First-principles data

We ran r2SCAN on an H atom (neighbours Ga at 1.57 Å (which has 3 O); nearest O at 2.46 and 2.60 Å) at an O vacancy holding one H (charge 0; as H on metal; the missing O was bonded to 2 In and 1 Ga; nearest metals Ga at 2.1 Å, Ga at 2.3 Å, In at 2.5 Å, In at 2.7 Å and In at 3.4 Å) in InGaZnO4 in the amorphous phase (remark: not checked against measurements; a learned potential made the glass; it may ionize in a larger cell; this form is never the stable one in HSE06) and found that its isotropic hyperfine constant A_iso of ¹H is 18.5 MHz, its principal value of A(¹H) with the smallest magnitude is 17.9 MHz, its ¹H HFCC (intermediate-magnitude principal component) is 18.1 MHz and its A_max(¹H) (hyperfine principal value of largest magnitude) is 19.5 MHz.
When an H atom (neighbours Ga at 1.69 Å (which has 4 O), In at 2.23 Å (4 O); nearest O at 2.56 and 2.69 Å) at an O vacancy holding one H (charge 0; as H on metal; the missing O was bonded to 2 In, 1 Ga and 1 Zn; nearest metals In at 1.7 Å, Zn at 1.9 Å, Ga at 2.5 Å, In at 2.7 Å and Zn at 3.9 Å) in amorphous indium gallium zinc oxide with an atomic ratio of In:Ga:Zn = 1:2:1 is calculated with r2SCAN (remark: not checked against measurements; a learned potential made the glass; this form is never the stable one in HSE06), the isotropic hyperfine constant A_iso of ¹H is 147 MHz, the principal value of A(¹H) with the smallest magnitude is 139 MHz, the ¹H HFCC (intermediate-magnitude principal component) is 141 MHz and the A_max(¹H) (hyperfine principal value of largest magnitude) is 160 MHz.
When an H that isn't a hydroxyl's at an O vacancy holding one H (charge 0; with one electron trapped on metals) in amorphous oxide of Ga and Zn in the atomic ratio 5:1 is calculated with HSE06 on r2SCAN geometries (remark: not checked against measurements; a learned potential made the glass; such forms are almost never the stable ones; some sites may ionize in a larger cell; some sites aren't minima in HSE06), the isotropic ¹H hyperfine coupling (mean over the 3 sites where it's bonded to 1 Ga and 1 Zn) is 91 MHz.
We ran HSE06 on r2SCAN geometries on an H atom (neighbours Zn at 1.67 Å (which has 4 O), In at 1.94 Å (4 O); nearest O at 2.53 and 2.73 Å; H at 2.11 Å) at an O vacancy holding two H (charge +1; as two H on metals; the missing O was bonded to 1 In, 1 Ga and 2 Zn; nearest metals In at 1.8 Å, Zn at 2.2 Å, Zn at 2.2 Å, Ga at 2.3 Å and Zn at 3.5 Å) in amorphous indium gallium zinc oxide with an atomic ratio of In:Ga:Zn = 2:1:1 (remark: a learned potential made the glass; the structure isn't a minimum in HSE06; this form is never the stable one in HSE06) and found that its isotropic hyperfine constant A_iso of ¹H is 575 MHz, its principal value of A(¹H) with the smallest magnitude is 573 MHz, its ¹H HFCC (intermediate-magnitude principal component) is 576 MHz and its A_max(¹H) (hyperfine principal value of largest magnitude) is 576 MHz.
When an H atom (neighbours Zn at 1.64 Å (which has 3 O), Ga at 1.80 Å (4 O); nearest O at 2.51 and 2.56 Å) at an O vacancy holding one H (charge 0; as H on metal; the missing O was bonded to 1 In, 1 Ga and 2 Zn; nearest metals Ga at 1.6 Å, Zn at 1.9 Å, In at 2.6 Å, Zn at 2.6 Å and Zn at 3.6 Å) in amorphous In-Ga-Zn oxide (In:Ga:Zn = 1:3:2) is calculated with HSE06 on r2SCAN geometries (remark: not checked against measurements; a learned potential made the glass; it may ionize in a larger cell; this form is never the stable one in HSE06), the isotropic hyperfine constant A_iso of ¹H is 6 MHz, the principal value of A(¹H) with the smallest magnitude is 4.7 MHz, the ¹H HFCC (intermediate-magnitude principal component) is 5.3 MHz and the A_max(¹H) (hyperfine principal value of largest magnitude) is 8.2 MHz.
When an H atom (neighbours In at 1.88 Å (which has 5 O), In at 1.93 Å (5 O); nearest O at 2.80 and 2.83 Å) at an O vacancy holding one H (charge 0; as H on metal; the missing O was bonded to 2 In and 1 Ga; nearest metals In at 1.9 Å, In at 2.0 Å, Ga at 2.7 Å, In at 3.4 Å and In at 3.6 Å) in amorphous oxide of In and Ga in the atomic ratio 2:1 is calculated with LAK on r2SCAN geometries (remark: not checked against measurements; a learned potential made the glass; it may ionize in a larger cell; this form is never the stable one in HSE06), the isotropic hyperfine constant A_iso of ¹H is 23.8 MHz, the principal value of A(¹H) with the smallest magnitude is 21.3 MHz, the ¹H HFCC (intermediate-magnitude principal component) is 21.7 MHz and the A_max(¹H) (hyperfine principal value of largest magnitude) is 28.3 MHz.
We ran r2SCAN on an H atom (neighbours Zn at 1.82 Å (which has 4 O), Zn at 1.82 Å (4 O); nearest O at 2.35 and 2.65 Å) at interstitial H (charge 0; as H on metal; nearest metals Zn at 1.8 Å, Zn at 1.8 Å, Zn at 2.9 Å, Zn at 3.1 Å and In at 3.6 Å) in amorphous oxide of In and Zn in the atomic ratio 1:1 (remark: a learned potential made the glass; this form is never the stable one in HSE06) and found that its isotropic hyperfine constant A_iso of ¹H is 723 MHz, its principal value of A(¹H) with the smallest magnitude is 722 MHz, its ¹H HFCC (intermediate-magnitude principal component) is 723 MHz and its A_max(¹H) (hyperfine principal value of largest magnitude) is 725 MHz.
We ran LAK on r2SCAN geometries on an H atom (neighbours Zn at 1.79 Å (which has 4 O), Zn at 1.97 Å (4 O), In at 2.18 Å (5 O); nearest O at 2.37 and 2.52 Å) at interstitial H (charge 0; as H on metal; nearest metals Zn at 1.8 Å, Zn at 2.0 Å, In at 2.2 Å, Zn at 3.1 Å and Zn at 3.1 Å) in amorphous oxide of In and Zn in the atomic ratio 1:2 (remark: a learned potential made the glass; the structure isn't a minimum in HSE06; this form is never the stable one in HSE06) and found that its isotropic hyperfine constant A_iso of ¹H is 579 MHz, its principal value of A(¹H) with the smallest magnitude is 577 MHz, its ¹H HFCC (intermediate-magnitude principal component) is 578 MHz and its A_max(¹H) (hyperfine principal value of largest magnitude) is 582 MHz.
We ran LAK on r2SCAN geometries on an H atom (neighbours Zn at 1.74 Å (which has 4 O), Zn at 1.83 Å (4 O), Zn at 1.87 Å (4 O); nearest O at 2.28 and 2.35 Å) at interstitial H (charge 0; as H on metal; nearest metals Zn at 1.7 Å, Zn at 1.8 Å, Zn at 1.9 Å, Zn at 2.8 Å and Zn at 3.5 Å) in amorphous oxide of Ga and Zn in the atomic ratio 1:2 (remark: a learned potential made the glass; the structure isn't a minimum in HSE06; this form is never the stable one in HSE06) and found that its isotropic hyperfine constant A_iso of ¹H is 574 MHz, its principal value of A(¹H) with the smallest magnitude is 572 MHz, its ¹H HFCC (intermediate-magnitude principal component) is 574 MHz and its A_max(¹H) (hyperfine principal value of largest magnitude) is 576 MHz.
We ran HSE06 on r2SCAN geometries on an H atom (neighbours Ga at 1.61 Å (which has 3 O), Ga at 2.16 Å (3 O); nearest O at 2.60 and 2.69 Å) at an O vacancy holding one H (charge 0; as H on metal; the missing O was bonded to 3 Ga; nearest metals Ga at 1.8 Å, Ga at 1.9 Å, Ga at 2.1 Å, Ga at 3.1 Å and Ga at 3.3 Å) in Ga2O3 in the amorphous phase (remark: not checked against measurements; a learned potential made the glass; this form is never the stable one in HSE06) and found that its isotropic hyperfine constant A_iso of ¹H is 97 MHz, its principal value of A(¹H) with the smallest magnitude is 85.0 MHz, its ¹H HFCC (intermediate-magnitude principal component) is 86.0 MHz and its A_max(¹H) (hyperfine principal value of largest magnitude) is 121 MHz.
We ran LAK on r2SCAN geometries on an H atom (neighbours Zn at 1.76 Å (which has 4 O), Zn at 1.81 Å (3 O), Zn at 2.11 Å (4 O); nearest O at 2.32 and 2.52 Å) with the most spin in its sphere at interstitial H (charge 0; as H on metal; nearest metals Zn at 1.8 Å, Zn at 1.8 Å, Zn at 2.1 Å, Zn at 2.4 Å and Ga at 3.0 Å) in amorphous In-Ga-Zn oxide (In:Ga:Zn = 1:3:6) (remark: a learned potential made the glass; the structure isn't a minimum in HSE06; this form is never the stable one in HSE06) and found that its isotropic hyperfine constant A_iso of ¹H is 550 MHz, its principal value of A(¹H) with the smallest magnitude is 548 MHz, its ¹H HFCC (intermediate-magnitude principal component) is 550 MHz and its A_max(¹H) (hyperfine principal value of largest magnitude) is 552 MHz.
We ran LAK on r2SCAN geometries on an H atom (neighbours In at 2.03 Å (which has 5 O), In at 2.12 Å (5 O); nearest O at 2.20 and 2.54 Å) with the most spin in its sphere at interstitial H (charge 0; as H on metal; nearest metals In at 2.0 Å, In at 2.1 Å, Zn at 3.1 Å, In at 3.2 Å and In at 3.5 Å) in amorphous oxide of In and Zn in the atomic ratio 5:1 (remark: a learned potential made the glass; the structure isn't a minimum in HSE06; this form is never the stable one in HSE06) and found that its isotropic hyperfine constant A_iso of ¹H is 817 MHz, its principal value of A(¹H) with the smallest magnitude is 815 MHz, its ¹H HFCC (intermediate-magnitude principal component) is 817 MHz and its A_max(¹H) (hyperfine principal value of largest magnitude) is 819 MHz.
We ran LAK on r2SCAN geometries on an H atom (neighbours Zn at 1.78 Å (which has 4 O), Zn at 1.79 Å (3 O); nearest O at 2.38 and 2.42 Å) with the most spin in its sphere at interstitial H (charge 0; as H on metal; nearest metals Zn at 1.8 Å, Zn at 1.8 Å, Ga at 3.1 Å, In at 3.1 Å and Zn at 3.2 Å) in amorphous indium gallium zinc oxide with an atomic ratio of In:Ga:Zn = 1:1:4 (remark: a learned potential made the glass; the structure isn't a minimum in HSE06; this form is never the stable one in HSE06) and found that its isotropic hyperfine constant A_iso of ¹H is 676 MHz, its principal value of A(¹H) with the smallest magnitude is 673 MHz, its ¹H HFCC (intermediate-magnitude principal component) is 676 MHz and its A_max(¹H) (hyperfine principal value of largest magnitude) is 677 MHz.
We ran LAK on r2SCAN geometries on an H atom (neighbours Zn at 1.73 Å (which has 3 O), Zn at 1.96 Å (4 O); nearest O at 2.28 and 2.52 Å) at interstitial H (charge 0; as H on metal; nearest metals Zn at 1.7 Å, Zn at 2.0 Å, Ga at 2.6 Å, Ga at 3.3 Å and In at 3.3 Å) in amorphous indium gallium zinc oxide with an atomic ratio of In:Ga:Zn = 1:1:2 (remark: a learned potential made the glass; the structure isn't a minimum in HSE06; this form is never the stable one in HSE06) and found that its isotropic hyperfine constant A_iso of ¹H is 743 MHz, its principal value of A(¹H) with the smallest magnitude is 742 MHz, its ¹H HFCC (intermediate-magnitude principal component) is 743 MHz and its A_max(¹H) (hyperfine principal value of largest magnitude) is 746 MHz.
We ran r2SCAN on an H atom (neighbours Zn at 1.83 Å (which has 4 O), Zn at 1.88 Å (4 O); nearest O at 2.20 and 2.26 Å) with the most spin in its sphere at interstitial H (charge 0; as H on metal; nearest metals Zn at 1.8 Å, Zn at 1.9 Å, Zn at 2.6 Å, Ga at 2.6 Å and Zn at 3.0 Å) in amorphous indium gallium zinc oxide with an atomic ratio of In:Ga:Zn = 2:1:3 (remark: a learned potential made the glass; the structure isn't a minimum in HSE06; this form is never the stable one in HSE06) and found that its isotropic hyperfine constant A_iso of ¹H is 929 MHz, its principal value of A(¹H) with the smallest magnitude is 928 MHz, its ¹H HFCC (intermediate-magnitude principal component) is 929 MHz and its A_max(¹H) (hyperfine principal value of largest magnitude) is 930 MHz.
We ran LAK on r2SCAN geometries on an H atom (neighbours Zn at 1.74 Å (which has 5 O); nearest O at 2.42 and 2.48 Å) with the most spin in its sphere at interstitial H (charge 0; as H on metal; nearest metals Zn at 1.7 Å, In at 2.7 Å, In at 2.9 Å, Zn at 2.9 Å and In at 3.5 Å) in amorphous indium gallium zinc oxide with an atomic ratio of In:Ga:Zn = 5:1:3 (remark: a learned potential made the glass; the structure isn't a minimum in HSE06; this form is never the stable one in HSE06) and found that its isotropic hyperfine constant A_iso of ¹H is 991 MHz, its principal value of A(¹H) with the smallest magnitude is 989 MHz, its ¹H HFCC (intermediate-magnitude principal component) is 991 MHz and its A_max(¹H) (hyperfine principal value of largest magnitude) is 992 MHz.
We ran LAK on r2SCAN geometries on an H atom (neighbours Zn at 1.78 Å (which has 4 O), Zn at 1.80 Å (4 O), In at 2.09 Å (4 O); nearest O at 2.27 and 2.37 Å) with the most spin in its sphere at interstitial H (charge 0; as H on metal; nearest metals Zn at 1.8 Å, Zn at 1.8 Å, In at 2.1 Å, Zn at 2.9 Å and In at 3.5 Å) in amorphous indium gallium zinc oxide with an atomic ratio of In:Ga:Zn = 5:1:6 (remark: a learned potential made the glass; the structure isn't a minimum in HSE06; this form is never the stable one in HSE06) and found that its isotropic hyperfine constant A_iso of ¹H is 511 MHz, its principal value of A(¹H) with the smallest magnitude is 509 MHz, its ¹H HFCC (intermediate-magnitude principal component) is 510 MHz and its A_max(¹H) (hyperfine principal value of largest magnitude) is 514 MHz.
We ran r2SCAN on an H atom (neighbours Zn at 1.68 Å (which has 3 O), Zn at 1.75 Å (3 O); nearest O at 2.90 and 2.93 Å) at an O vacancy holding one H (charge 0; as H on metal; the missing O was bonded to 1 Ga and 2 Zn; nearest metals Zn at 1.8 Å, Zn at 2.1 Å, Zn at 2.7 Å, Zn at 2.8 Å and Ga at 2.8 Å) in amorphous oxide of Ga and Zn in the atomic ratio 1:5 (remark: not checked against measurements; a learned potential made the glass; the structure isn't a minimum in HSE06; this form is never the stable one in HSE06) and found that its isotropic hyperfine constant A_iso of ¹H is 6.3 MHz, its principal value of A(¹H) with the smallest magnitude is 5.2 MHz, its ¹H HFCC (intermediate-magnitude principal component) is 5.8 MHz and its A_max(¹H) (hyperfine principal value of largest magnitude) is 7.7 MHz.
We ran LAK on r2SCAN geometries on an H atom (neighbours Zn at 1.75 Å (which has 4 O), Ga at 1.80 Å (4 O), In at 2.40 Å (4 O); nearest O at 2.52 and 2.55 Å) at an O vacancy holding one H (charge 0; as H on metal; the missing O was bonded to 2 In, 1 Ga and 1 Zn; nearest metals Zn at 1.9 Å, In at 1.9 Å, Zn at 2.7 Å, In at 2.7 Å and In at 3.5 Å) in amorphous indium gallium zinc oxide with an atomic ratio of In:Ga:Zn = 4:1:1 (remark: not checked against measurements; a learned potential made the glass; it may ionize in a larger cell; this form is never the stable one in HSE06) and found that its isotropic hyperfine constant A_iso of ¹H is 31.6 MHz, its principal value of A(¹H) with the smallest magnitude is 30.0 MHz, its ¹H HFCC (intermediate-magnitude principal component) is 30.2 MHz and its A_max(¹H) (hyperfine principal value of largest magnitude) is 34.6 MHz.
We ran r2SCAN on an H atom (neighbours Zn at 1.89 Å (which has 5 O), Zn at 2.18 Å (4 O); nearest O at 2.19 and 2.48 Å) with the most spin in its sphere at interstitial H (charge 0; as H on metal; nearest metals Zn at 1.9 Å, Zn at 2.2 Å, Zn at 2.7 Å, Zn at 2.7 Å and Zn at 2.9 Å) in amorphous In-Zn oxide (In:Zn = 1:3) (remark: a learned potential made the glass; this form is never the stable one in HSE06) and found that its isotropic hyperfine constant A_iso of ¹H is 1071 MHz, its principal value of A(¹H) with the smallest magnitude is 1066 MHz, its ¹H HFCC (intermediate-magnitude principal component) is 1072 MHz and its A_max(¹H) (hyperfine principal value of largest magnitude) is 1074 MHz.
When an H atom (neighbours Ga at 1.58 Å (which has 3 O); nearest O at 2.69 and 2.75 Å) at an O vacancy holding one H (charge 0; as H on metal; the missing O was bonded to 2 Ga; nearest metals Ga at 1.6 Å, Ga at 1.9 Å, Ga at 2.6 Å, In at 3.2 Å and Ga at 3.5 Å) in amorphous oxide of In and Ga in the atomic ratio 1:2 is calculated with r2SCAN (remark: not checked against measurements; a learned potential made the glass; it may ionize in a larger cell; this form is never the stable one in HSE06), the isotropic hyperfine constant A_iso of ¹H is 169 MHz, the principal value of A(¹H) with the smallest magnitude is 166 MHz, the ¹H HFCC (intermediate-magnitude principal component) is 168 MHz and the A_max(¹H) (hyperfine principal value of largest magnitude) is 174 MHz.
We ran LAK on r2SCAN geometries on an H atom (neighbours Ga at 1.96 Å (which has 4 O); nearest O at 2.62 and 2.63 Å; H at 0.884 Å) at an O vacancy holding two H (charge +1; as H2; the missing O was bonded to 3 Ga; nearest metals Ga at 2.2 Å, Ga at 2.2 Å, Ga at 2.5 Å, In at 3.5 Å and Ga at 3.7 Å) in amorphous oxide of In and Ga in the atomic ratio 1:5 (remark: not checked against measurements; a learned potential made the glass; it may ionize in a larger cell; this form is never the stable one in HSE06) and found that its isotropic hyperfine constant A_iso of ¹H is 159 MHz, its principal value of A(¹H) with the smallest magnitude is 143 MHz, its ¹H HFCC (intermediate-magnitude principal component) is 145 MHz and its A_max(¹H) (hyperfine principal value of largest magnitude) is 188 MHz.